First-principles data

Calculations on an intermediate of the gas-phase oxidative addition Ru(CH2CHCHCH2)(CO)2 + H2 → RuH2(CH2CHCHCH2)(CO)2 (singlet, with both the old and the new bonds) with PBE0-D3(BJ)//ωB97X-D3(BJ) (remark: not checked against measurements) yield an enthalpy relative to the separated reactants at 298 K of -74.2 kJ mol⁻¹.
With r²SCAN ΔSCF on r²SCAN+rVV10 geometries, we obtain for an Al atom (bonded to 3 C, and to N of the surface) of intact adsorbed AlMe3 on distorted cubic TaN(100) without adsorbates (coverage 0.65 per nm²) (remark: its lab check passed, but had no case like this; the thin slab distorts; the surface is metastable, as it has a lower form; the slab is probably too thin, so it may be 0.4 eV off; its calibration, in a metal, may not carry over) an Al 2p3/2 binding energy (referenced to the Fermi level, calibrated to one measured line) of 73.90 eV.
Calculations on Si0.5Ge0.5(100), with OH on each dimer's Si and H on its Ge, on alternate sides of the row, after replacing 1.6 OH per nm² by F (1.23 nm² cell) with r²SCAN+rVV10 (remark: one random arrangement of the alloy) yield an initial-state mean Bader charge of the surface silicon atoms that go on to bond 1 added F of 1.12 e, an average Bader charge on surface Si atoms with 1 added F, after surface modification of 1.07 e, a mean back-bond length before the modification step for surface silicon that takes up 1 added F (only bonds to germanium and silicon that remain intact) of 2.405 Å and a mean bond distance ⟨r⟩ after surface treatment for the surviving backbonds to Ge and Si of a surface Si atom with 1 newly attached F of 2.400 Å.
With r²SCAN+rVV10, we obtain for the reaction MoCl5 → MoCl4* + Cl* at a full inhibitor layer of pyrrole (bound by pyrrole + OH* → C4H4N* + H2O; 2.7 per nm²) on amorphous Al2O3 surface bearing 7.2 OH groups per nm² (1.11 nm² cell) (remark: one patch of a glass that a learned potential made; the slab has a lower form) a partial charge of the reacting Al atom at the transition state from Bader analysis of 2.55 e, a partial charge of the reacting O atom at the transition state from Bader analysis of -1.36 e, a partial charge of the reacting Mo atom at the transition state from Bader analysis of 2.08 e and a partial charge of the reacting Cl atom at the transition state from Bader analysis of -0.73 e.
With r²SCAN+rVV10, we obtain for the 180° domain wall on (010) in polar orthorhombic (Pca21) Hf0.857La0.071Ta0.071O2 (with the tetragonal pattern reversed and the polar layers in register, which is locally Pbca, one random arrangement of 168 sites) (remark: not checked against measurements) a DW energy of -53 mJ/m² and a mean barrier for the wall to move one step, held flat (with oxygen crossing the cation plane) of 284 mJ/m².
Calculations on the reaction Si-O + HF → Si-F + H-O of one molecule with one Si-O bond in fluorosilicate glass (SiOF) with 7 atomic percent fluorine (model composition Si36F8O68) (at one 1.62 Å bond picked as typical, with the attacked Si bonded to 4 O, and the leaving O to 2 Si at an angle of 142° to the bond, with the molecule beside it, before it reacts) with r²SCAN+rVV10 (remark: the glass is a bond-switching model) yield a Bader atomic charge Q of the attacked silicon centre of 3.28 e, a Bader effective charge of the departing O atom of -1.63 e, a partial charge (Bader) on the molecule's F of -0.79 e and a partial charge (Bader) on the transferred H of 0.77 e.
With ωB97X-D3(BJ), we obtain for the gas-phase reaction CoCp(CO) + Si(OH)2(OSiH3)2 → CoH(OSi(OH)(OSiH3)2)Cp(CO) (second reactant: a molecular model of a geminal silanol; surface modeled: silica) a ΔSr(T = 298 K, P = 1 bar) of -225.0 J/(mol K) and a ZPE correction to ΔH_rxn of 4.3 kJ mol⁻¹.
Calculations on the gas-phase In(CH3)3 + SiH2I2 ligand-exchange product complex before dissociation into In(CH3)2I and SiH2ICH3 (singlet) with ωB97X-D3(BJ) yield a ΔS(298 K, 1 bar) relative to separated reactants of -171.1 J/(mol K), an In···I separation in the additional bonding contact between the reactants of 3.02 Å, an In-I Mayer bond order (extra bond between the reactants) of 0.32 and a Σq_Hirshfeld (atoms of reactant 1) of 0.05 e.
Calculations on the gas-phase ion-pair formation e⁻ + SiMe2(OSiMe3) → SiMe(OSiMe3)⁺ + CH3⁻ + e⁻ with CCSD(T)//ωB97X-D3(BJ) (remark: not checked against measurements) yield a 0 K thermochemical threshold energy of 9.85 eV.
With detailed balance with unit sticking on rev-vdW-DF2, we obtain for AlCl3 on Al/Ni-terminated NiAl(110) (remark: this method missed its lab check on binding energies) a log10 of the desorption rate constant in s⁻¹ at 200 °C of -0.9, a log10 of the desorption rate constant in s⁻¹ at 300 °C of 2.0 and a log10 of the desorption rate constant in s⁻¹ at 400 °C of 4.1.
Calculations on the gas-phase dissociative electron attachment e⁻ + Ir(acac)(CO) → Ir(CO) + acac⁻ (acac: acetylacetonato) with PBE0-D3(BJ)//ωB97X-D3(BJ) (remark: not checked against measurements) yield a 0 K thermochemical threshold energy of 0.89 eV.
Calculations on the recoil ejection of SiF3 from the surface of H/Si(100)-(2×1) (1 H per dimer atom) + HF (3.4 nm⁻²) (kick along the outward normal to the group SiF3 as a whole, which has 1 Si-Si bond to the surface and whose Si lies 1.08 Å below the highest atom, 1.18 nm² cell at 0 K, one trajectory after a recoil of 4.776 eV) with r²SCAN molecular dynamics yield a restoring force on SiF3 at 16.3 fs of 2.11 eV/Å, a restoring force on SiF3 at 34.3 fs of 2.26 eV/Å, a restoring force on SiF3 at 55.3 fs of 2.08 eV/Å, a restoring force on SiF3 at 85.3 fs of 1.87 eV/Å and a restoring force on SiF3 at 134.8 fs of 0.58 eV/Å.
Calculations on an N atom (bonded to 2 H and C) of gaseous ethylamine (EtNH2) (isolated molecule) with r²SCAN on r²SCAN+rVV10 geometries yield a ground-state QTAIM charge of N of -1.17 e and a final-state Bader charge of N, including the core-hole charge of -1.15 e.
With scalar-relativistic r²SCAN, we obtain for the isolated neutral As–Rb diatomic system (lowest electronic state found, relative to the separate atoms) (remark: not checked against measurements) an interatomic potential energy U(r) at r = 2.2 Å of 1.522 eV, an interatomic potential energy U(r) at r = 2.4 Å of 0.180 eV, an interatomic potential energy U(r) at r = 2.6 Å of -0.582 eV and an interatomic potential energy U(r) at r = 2.8 Å of -0.932 eV.
With r²SCAN+rVV10, we obtain for a freestanding (001)-oriented ZrO2 thin film 6 cation layers thick, cut from the ferroelectric orthorhombic Pca2_1 phase (polar axis c, with 1 × (O replaced by N on the positive face and H⁺ added on the negative face) per 27 Å² cell) (remark: not checked against measurements) an average nearest-neighbour bond length in cation plane 1 starting from the polarisation's positive face of 2.085 Å, an average nearest-neighbour bond length in cation plane 2 starting from the polarisation's positive face of 2.146 Å, an average nearest-neighbour bond length in cation plane 3 starting from the polarisation's positive face of 2.150 Å, an average nearest-neighbour bond length in cation plane 4 starting from the polarisation's positive face of 2.149 Å, an average nearest-neighbour bond length in cation plane 5 starting from the polarisation's positive face of 2.148 Å and an average nearest-neighbour bond length in cation plane 6 starting from the polarisation's positive face of 2.110 Å.
Calculations on the electron-attachment-induced cleavage of vapor-phase GaH2F into neutral GaH2 and the atomic fluorine anion with PBE0-D3(BJ)//ωB97X-D3(BJ) (remark: not checked against measurements) yield a 0 K thermochemical threshold energy of 2.29 eV.
Calculations on AlH(CH3)2F_ads → AlH(CH3)2_ads + F_ads on aluminum-terminated Al3Ti(110) with rev-vdW-DF2 (remark: this method missed its lab check) yield an energy barrier for the surface reaction from the adsorbed initial state of 0.38 eV.
Calculations on the reaction As-Se + H2O → As-OH + H-Se of one molecule with one As-Se bond in As2Se3 (amorphous) (at one 2.43 Å bond picked as typical, with the attacked As bonded to 3 Se, and the leaving Se to 2 As at an angle of 98° to the bond, in the product) with r²SCAN+rVV10 (remark: a learned potential made the glass) yield a distance of the departing selenium atom from the attacked arsenic atom of 3.53 Å, a separation between the As under attack and the incoming molecule's O of 1.79 Å, a r(O_mol···H_transferred) of 5.77 Å and a Se(leaving)–H(transferred) distance of 1.48 Å.
With r²SCAN+rVV10, we obtain for Lu-doped wurtzite GaN with Lu on 16.7% of cation sites ((0001) film at -2% biaxial strain, one quasi-random Ga40Lu8N48 cell) a mean basal-plane Born effective charge of Ga (⊥ c) of 2.65 e, an average Born effective charge of Ga along the c axis of 2.78 e, a mean basal-plane Born effective charge of Lu (⊥ c) of 2.88 e, an average Born effective charge of Lu along the c axis of 3.08 e, a mean basal-plane Born effective charge of N (⊥ c) of -2.68 e and an average Born effective charge of N along the c axis of -2.83 e.
Calculations on self-trapped holes (a peroxide at charge +2) in amorphous Ga-Zn oxide (Ga:Zn = 5:1) (on atoms within a few Å of an O site at the top of the valence band, originally bonded to Ga at 1.90 Å, Ga at 1.90 Å, Zn at 2.07 Å, Ga at 2.29 Å) with DFT-r2SCAN (remark: a learned potential made the glass; not checked against measurements, and a related check on crystals missed; one site in one model) yield a (2+/0) thermodynamic transition level below the conduction band edge of 2.24 eV and a (2+/0) thermodynamic transition level above the valence band edge of 0.01 eV.
Calculations on gaseous HfCl4(py) (name: tetrachloro(pyridine)hafnium) with PBE0-D3(BJ)//ωB97X-D3(BJ) (remark: not checked against measurements) yield a vertical IP of 9.97 eV, an adiabatic ionisation potential (AIP) of 9.32 eV, a VEA of 1.02 eV, an electron affinity (adiabatic) of 1.54 eV and a VDE of the anion of 2.24 eV.
Calculations on phosphorus atoms randomly occupying ruthenium lattice sites in ruthenium (Ru) (P6_3/mmc) (3.1 per 100 lattice sites) with LDA on PBEsol geometries yield a g(EF), electronic density of states per atom at the Fermi level of 0.79 states/(eV atom).
Calculations on an O atom (bonded to 2 In and 1 Ga; 3.86 Å from the defect) at an O vacancy holding one H (charge -1; as H on metal; the missing O was bonded to 2 In and 1 Ga; nearest metals In at 1.9 Å, Ga at 1.9 Å, In at 2.1 Å, Zn at 3.9 Å and Zn at 3.9 Å) in amorphous InGaZnO4 of low density (5.53 g/cm³) with LAK on r²SCAN geometries (remark: such values missed their lab check; a learned potential made the glass; metals trap two of the electrons, and in HSE06 such forms are almost never as stable as charge +1) yield a ¹⁷O quadrupolar coupling constant C_Q of 4.77 MHz.
Calculations on single Co atom on suspended graphene with a one-ring pore (six C atoms removed) and O substituted at its 6 rim sites with RPBE on r²SCAN+rVV10 geometries (remark: not checked against measurements; assumes that the spin changes freely) yield a cross-layer diffusion barrier starting at the landing site of 1.08 eV.
Calculations on monoclinic (P21/c) ZrO2 with Cd on 3.12% of the cation sites and compensating vacancies on 1.56% of the O sites (stress-free, one quasi-random Zr31CdO63 cell) with HSE06 on r²SCAN+rVV10 geometries (remark: not checked against measurements) yield a ΔE relative to the polar Pca2_1 phase of -61.7 meV per formula unit.
Calculations on the reaction BF* + H* → HF* + B* on Ir(111) with harmonic transition-state theory on optB88-vdW//rev-vdW-DF2 (remark: the same calculation in rev-vdW-DF2 missed its lab check on barriers; the saddle is only one stage's, and another may be higher; DFT didn't follow the whole path) yield a log10 of the forward rate coefficient in s⁻¹ per surface site at 200 °C, for unit coverages of the reactants of -11.7, a log10 of the forward rate coefficient in s⁻¹ per surface site at 300 °C, for unit coverages of the reactants of -7.4, a log10 of the forward rate coefficient in s⁻¹ per surface site at 400 °C, for unit coverages of the reactants of -4.4 and a log10 of the reverse reaction rate per site in s⁻¹ at unit coverages and 300 °C of 10.9.
With DFT-HSE06, we obtain for an O3≡Si• dangling bond near the SiO2/Si0.75Ge0.25(001) interface, with the Si0.75Ge0.25 pseudomorphically strained to Si (3.6 Å into the amorphous SiO2 from interface 2, total charge 0, reaction: Si• + H2 → Si-H + H) (remark: one path at one site in one model; the products have a lower arrangement; this method missed its lab check) a formation energy of the final state from the neutral dangling bond and gas-phase H2 of 0.32 eV.
Calculations on gaseous Ir(EtCp) (name: (ethylcyclopentadienyl)iridium) with ωB97M-V//ωB97X-D3(BJ) yield an energy of the relaxed cation relative to the cation at the neutral geometry of -0.29 eV and an energy of the optimised anion relative to the vertically formed anion of -0.12 eV.
With r²SCAN + one-dimensional multiphonon theory with HSE06 coupling, we obtain for P substituting for O (PO) in alpha-quartz silica (net spin 1 μB at charge 0 and 0 μB at charge -1) (remark: depends on where the coupling is taken; such values missed their lab check badly, and real capture can be far faster) a direct nonradiative multiphonon electron capture cross section at T = 300 K, initial charge state 0 of 5.3e-20 cm².
Calculations on a surface Hf atom (bonded to 6 O; 3.3 Å below the surface's top heavy atom; one of 4 alike) of amorphous HfO2 with 6.7 OH per nm² with r²SCAN+rVV10 (remark: one small patch, and a learned potential made the glass) yield a distance from Hf to its nearest bonded O neighbour of 1.95 Å and a d_max(Hf–O) of 2.23 Å.
With rev-vdW-DF2, we obtain for solid C4H14N2Si2 (SMILES CN(C)N1[SiH2]CC[SiH2]1) (molecular crystal, space group P21/c, 4 formula units per primitive cell) (remark: this method missed its lab check on differences between like compounds) a ΔZPE of sublimation of -3.1 kJ mol⁻¹.
Calculations on the dissociation of SiIN(C(CH3)(NCH3))(CH3)* into Me-amd* and SiI* on Si-terminated CoSi2(111) (Me-amd: N,N'-dimethylacetamidinate) with harmonic transition-state theory on optB88-vdW//rev-vdW-DF2 (remark: the same calculation in rev-vdW-DF2 missed its lab check on barriers) yield a log10 kf(200 °C) in s⁻¹ of 1.2, a log10 kf(300 °C) in s⁻¹ of 3.2, a log10 kf(400 °C) in s⁻¹ of 4.6 and a log10 of the reverse reaction rate per site in s⁻¹ at unit coverages and 300 °C of 6.1.